formula & case & functional & remark & harmonic vibrational frequency (intensity-weighted average) [1/cm] \\
\hline
alpha-cristobalite SiO$_2$ (101) surface carrying 4.9 × 10¹⁴ single silanols/cm² & band of the bend of OH bonded to Hf (2 modes per cell) at the reacting site before the step Hf-O-H* + Zr(NMe2)4 → Hf-O-Zr(NMe2)3* + HNMe2 (earlier: HfCl4 binds at O-H and loses Cl as HCl, then H2O replaces the grafted group's Cl with OH, releasing HCl (three times)), cell area 1.6 nm² & rev-vdW-DF2 & such values missed their lab check in r2SCAN+rVV10; less sure, as it couples to atoms that were held & 636 \\